Compound; Case; Functional; Remark; Result
amorphous Ga-Zn-O with Ga:Zn = 1:5; O atom (bonded to 1 Ga and 3 Zn at 1.86 to 2.14 Å), defect-free, melt-quenched sample 6; r2SCAN with semicore states; "such values missed their lab check; a learned potential made the glass"; ¹⁷O quadrupole coupling constant (C_Q) -1.61 MHz
amorphous In-Ga-O with In:Ga = 1:2; O atom (bonded to 3 Ga at 1.80 to 2.22 Å), defect-free, melt-quenched sample 3; LAK on r2SCAN geometries; "such values missed their lab check; a learned potential made the glass"; ¹⁷O quadrupole coupling constant (C_Q) 4.77 MHz
Ga2O3 with an amorphous structure; "O atom (bonded to 3 Ga; 3.57 Å from the defect) at interstitial H (charge -1; as H on metal; nearest metals Ga at 1.7 Å, Ga at 1.8 Å, Ga at 2.6 Å, Ga at 2.9 Å and Ga at 3.2 Å)"; LAK on r2SCAN geometries; "such values missed their lab check; a learned potential made the glass; usually not the lowest form at this charge"; ¹⁷O quadrupole coupling constant (C_Q) 4.45 MHz
amorphous Ga-Zn oxide (Ga:Zn = 5:1); O atom (bonded to 3 Ga at 1.86 to 1.90 Å), defect-free, quenched sample 8; LAK on r2SCAN geometries; "such values missed their lab check; a learned potential made the glass"; ¹⁷O quadrupole coupling constant (C_Q) 5.24 MHz
amorphous InGaZnO4 of low density (4.75 g/cm³); "O atom (bonded to 1 In, 1 Ga and 1 Zn; to 2 In, 1 Ga and 1 Zn without the defect; 3.11 Å from the defect) at two interstitial H from a split H2 (charge 0; as one H on metal and a hydroxyl; the metals nearest to either H are In at 1.7 Å, Zn at 2.4 Å, Zn at 2.4 Å, In at 2.8 Å and Zn at 3.4 Å)"; LAK on r2SCAN geometries; "such values missed their lab check; a learned potential made the glass; the structure isn't a minimum in HSE06"; ¹⁷O quadrupole coupling constant (C_Q) -3.27 MHz
amorphous phase of In-Ga-Zn-O with 1:3:6 cation stoichiometry; O atom (bonded to 1 In, 1 Ga and 1 Zn at 1.89 to 2.07 Å), defect-free, melt-quenched sample 5; r2SCAN with semicore states; "such values missed their lab check; a learned potential made the glass"; ¹⁷O quadrupole coupling constant (C_Q) 3.89 MHz
amorphous phase of In-Ga-Zn-O with 1:4:1 cation stoichiometry; O atom (bonded to 3 Ga at 1.83 to 1.96 Å), defect-free, melt-quenched sample 4; r2SCAN with semicore states; "such values missed their lab check; a learned potential made the glass"; ¹⁷O quadrupole coupling constant (C_Q) 6.48 MHz
amorphous Ga-Zn oxide (Ga:Zn = 2:1); "O atom (bonded to 3 Ga; 3.20 Å from the defect) at interstitial H (charge -1; as H on metal; nearest metals Ga at 1.6 Å, Zn at 1.9 Å, Ga at 3.0 Å, Ga at 3.3 Å and Ga at 3.6 Å)"; LAK on r2SCAN geometries; "such values missed their lab check; a learned potential made the glass; usually not the lowest form at this charge; includes a lasting rearrangement of the glass"; ¹⁷O quadrupole coupling constant (C_Q) 5.07 MHz
amorphous phase of In-Ga-Zn-O with 3:2:1 cation stoichiometry; "O atom (bonded to 2 In, 1 Ga and 1 Zn; 3.89 Å from the defect) at interstitial H (charge -1; as a hydroxyl; nearest metals Ga at 2.3 Å, Ga at 2.5 Å, In at 2.6 Å, In at 3.1 Å and In at 3.2 Å)"; LAK on r2SCAN geometries; "such values missed their lab check; a learned potential made the glass; metals trap two of the electrons, and in HSE06 such forms are almost never as stable as charge +1; includes a lasting rearrangement of the glass"; ¹⁷O quadrupole coupling constant (C_Q) -3.24 MHz
amorphous In-Ga-Zn oxide (In:Ga:Zn = 3:1:1); "O atom (bonded to 3 In and 1 Ga; 3.48 Å from the defect) at an O vacancy with one H 2.8 Å away (charge -1; as H on metal; the missing O was bonded to 3 In and 1 Ga; the metals nearest to the vacant site are Ga at 1.4 Å, In at 2.0 Å, In at 2.5 Å, In at 3.6 Å and Ga at 3.9 Å)"; HSE06 on r2SCAN geometries; "such values missed their lab check; a learned potential made the glass; metals trap two of the electrons, and in HSE06 such forms are almost never as stable as charge +1"; ¹⁷O quadrupole coupling constant (C_Q) 2.00 MHz
amorphous phase of In-Ga-Zn-O with 2:1:3 cation stoichiometry; "O atom (bonded to 1 In, 1 Ga and 1 Zn; 2.72 Å from the defect) at interstitial H (charge -1; as H on metal; nearest metals Zn at 1.7 Å, Zn at 1.8 Å, Zn at 1.9 Å, Ga at 3.5 Å and In at 3.5 Å)"; LAK on r2SCAN geometries; "such values missed their lab check; a learned potential made the glass; usually not the lowest form at this charge; includes a lasting rearrangement of the glass"; ¹⁷O quadrupole coupling constant (C_Q) 5.37 MHz
amorphous In-Ga oxide (In:Ga = 2:1); O atom (bonded to 1 In and 2 Ga at 1.87 to 2.37 Å), defect-free, quenched sample 5; r2SCAN with semicore states; "such values missed their lab check; a learned potential made the glass"; ¹⁷O quadrupole coupling constant (C_Q) 5.94 MHz
amorphous phase of In-Ga-Zn-O with 1:2:1 cation stoichiometry; "O atom (bonded to 2 Ga and 1 Zn; to 3 Ga without the defect; 2.60 Å from the defect) at an O vacancy with one H 2.4 Å away (charge -1; as H on metal; the missing O was bonded to 3 Ga; the metals nearest to the vacant site are Ga at 1.4 Å, Zn at 2.0 Å, Ga at 2.3 Å, Zn at 3.0 Å and Ga at 3.2 Å)"; LAK on r2SCAN geometries; "such values missed their lab check; a learned potential made the glass; metals trap two of the electrons, and in HSE06 such forms are almost never as stable as charge +1"; ¹⁷O quadrupole coupling constant (C_Q) 4.18 MHz
amorphous In-Zn-O with In:Zn = 1:5; "O atom (bonded to 4 Zn; 3.14 Å from the defect) at interstitial H (charge +1; as a hydroxyl; nearest metals Zn at 2.3 Å, Zn at 2.4 Å, Zn at 2.6 Å, Zn at 2.7 Å and Zn at 2.8 Å)"; LAK on r2SCAN geometries; "such values missed their lab check; a learned potential made the glass; includes a lasting rearrangement of the glass"; ¹⁷O quadrupole coupling constant (C_Q) -3.22 MHz
amorphous In-Ga-O with In:Ga = 1:5; "O atom (bonded to 3 Ga; 3.67 Å from the defect) at interstitial H (charge +1; as a hydroxyl; nearest metals Ga at 2.4 Å, In at 2.6 Å, Ga at 2.7 Å, Ga at 2.9 Å and Ga at 3.0 Å)"; HSE06 on r2SCAN geometries; "such values missed their lab check; a learned potential made the glass"; ¹⁷O quadrupole coupling constant (C_Q) 4.44 MHz
amorphous In-Ga-Zn oxide (In:Ga:Zn = 2:3:1); "O atom (bonded to 3 Ga; 3.15 Å from the defect) at an O vacancy (charge 0; the missing O was bonded to 2 In and 2 Ga; nearest metals Ga at 1.6 Å, In at 2.0 Å, In at 2.2 Å, Ga at 2.2 Å and Zn at 3.5 Å)"; HSE06 on r2SCAN geometries; "such values missed their lab check; a learned potential made the glass"; ¹⁷O quadrupole coupling constant (C_Q) 5.51 MHz
amorphous Ga-Zn oxide (Ga:Zn = 1:1); "O atom (bonded to 1 Ga and 2 Zn; 3.08 Å from the defect) at interstitial H (charge -1; as H on metal; nearest metals Zn at 1.7 Å, Zn at 1.7 Å, Zn at 3.2 Å, Ga at 3.3 Å and Ga at 3.3 Å)"; r²SCAN; "such values missed their lab check; a learned potential made the glass; usually not the lowest form at this charge"; "¹⁷O quadrupole coupling constant (C_Q) 5.26 MHz; electric-field-gradient (EFG) asymmetry η 0.22"
amorphous In-Zn-O with In:Zn = 5:1; "O atom (bonded to 4 In; 2.45 Å from the defect) at an O vacancy (charge +2; the missing O was bonded to 3 In and 1 Zn; nearest metals Zn at 2.1 Å, In at 2.4 Å, In at 2.5 Å, In at 2.6 Å and In at 3.1 Å)"; r²SCAN; "such values missed their lab check; a learned potential made the glass"; "¹⁷O quadrupole coupling constant (C_Q) -0.92 MHz; electric-field-gradient (EFG) asymmetry η 0.21"
amorphous In-Zn-O with In:Zn = 2:1; "O atom (bonded to 1 In and 2 Zn; to 2 In and 2 Zn without the defect; 2.59 Å from the defect) at an O vacancy (charge +2; the missing O was bonded to 3 In and 1 Zn; nearest metals In at 2.3 Å, Zn at 2.4 Å, In at 2.7 Å, In at 2.8 Å and In at 3.0 Å)"; r²SCAN; "such values missed their lab check; a learned potential made the glass; includes a lasting rearrangement of the glass"; "¹⁷O quadrupole coupling constant (C_Q) 3.57 MHz; electric-field-gradient (EFG) asymmetry η 0.16"
amorphous In-Zn-O with In:Zn = 1:2; "O atom (bonded to 1 In and 3 Zn; 2.75 Å from the defect) at an O vacancy (charge +2; the missing O was bonded to 2 In and 2 Zn; nearest metals In at 2.2 Å, Zn at 2.2 Å, In at 2.3 Å, Zn at 2.8 Å and Zn at 3.4 Å)"; HSE06 on r2SCAN geometries; "such values missed their lab check; a learned potential made the glass; the sign means little, as η is near 1"; ¹⁷O quadrupole coupling constant (C_Q) -2.24 MHz
amorphous In-Ga oxide (In:Ga = 1:1); "O atom (bonded to 1 In and 2 Ga; 3.97 Å from the defect) at interstitial H (charge +1; as a hydroxyl; nearest metals Ga at 2.3 Å, Ga at 2.5 Å, In at 2.7 Å, In at 2.8 Å and Ga at 3.3 Å)"; r²SCAN; "such values missed their lab check; a learned potential made the glass; includes a lasting rearrangement of the glass"; "¹⁷O quadrupole coupling constant (C_Q) 5.42 MHz; electric-field-gradient (EFG) asymmetry η 0.37"
amorphous In-Ga oxide (In:Ga = 3:1); O atom (bonded to 3 In and 1 Ga at 2.01 to 2.28 Å), defect-free, quenched sample 5; LAK on r2SCAN geometries; "such values missed their lab check; a learned potential made the glass"; ¹⁷O quadrupole coupling constant (C_Q) 2.41 MHz
amorphous phase of In-Ga-Zn-O with 4:1:1 cation stoichiometry; O atom (bonded to 2 In and 1 Zn at 1.88 to 2.10 Å), defect-free, melt-quenched sample 5; r2SCAN with semicore states; "such values missed their lab check; a learned potential made the glass"; ¹⁷O quadrupole coupling constant (C_Q) 6.14 MHz
amorphous phase of In-Ga-Zn-O with 1:3:2 cation stoichiometry; "O atom (bonded to 1 Ga and 2 Zn; to 1 Ga and 3 Zn without the defect; 2.63 Å from the defect) at an O vacancy holding two H (charge +2; as one H on metal and a hydroxyl; the missing O was bonded to 1 Ga and 3 Zn; nearest metals Zn at 1.8 Å, Zn at 1.9 Å, Ga at 2.2 Å, Zn at 2.9 Å and Ga at 3.3 Å)"; LAK on r2SCAN geometries; "such values missed their lab check; a learned potential made the glass"; ¹⁷O quadrupole coupling constant (C_Q) 4.50 MHz
In2O3 with an amorphous structure; O atom (bonded to 4 In at 2.21 to 2.25 Å), defect-free, melt-quenched sample 7; LAK on r2SCAN geometries; "such values missed their lab check; a learned potential made the glass"; ¹⁷O quadrupole coupling constant (C_Q) 2.19 MHz
amorphous In-Ga-Zn oxide (In:Ga:Zn = 1:1:2); "O atom (bonded to 1 In, 1 Ga and 2 Zn; 3.43 Å from the defect) at interstitial H (charge -1; as a hydroxyl; nearest metals Zn at 2.5 Å, Zn at 2.5 Å, Zn at 2.7 Å, Ga at 2.8 Å and In at 3.1 Å)"; LAK on r2SCAN geometries; "such values missed their lab check; a learned potential made the glass; it may ionize in a larger cell; metals trap two of the electrons, and in HSE06 such forms are almost never as stable as charge +1; includes a lasting rearrangement of the glass"; ¹⁷O quadrupole coupling constant (C_Q) 2.54 MHz
amorphous phase of In-Ga-Zn-O with 3:1:2 cation stoichiometry; "O atom (bonded to 2 In and 1 Ga; 2.97 Å from the defect) at interstitial H (charge -1; as H on metal; nearest metals Zn at 1.7 Å, In at 1.9 Å, In at 2.2 Å, In at 2.8 Å and In at 3.2 Å)"; r²SCAN; "such values missed their lab check; a learned potential made the glass; usually not the lowest form at this charge"; "¹⁷O quadrupole coupling constant (C_Q) 4.02 MHz; electric-field-gradient (EFG) asymmetry η 0.21"
amorphous phase of In-Ga-Zn-O with 5:1:3 cation stoichiometry; "O atom (bonded to 2 In and 2 Zn; 2.71 Å from the defect) at an O vacancy holding two H (charge +2; as one H on metal and a hydroxyl; the missing O was bonded to 2 In, 1 Ga and 1 Zn; nearest metals In at 2.2 Å, Zn at 2.2 Å, In at 2.3 Å, Ga at 2.3 Å and In at 3.4 Å)"; HSE06 on r2SCAN geometries; "such values missed their lab check; a learned potential made the glass"; ¹⁷O quadrupole coupling constant (C_Q) -2.73 MHz